ZrSeTe, 2D sheet
functional: GGA-PBE
remark: doubtful
electron affinity χ: 5.1 eV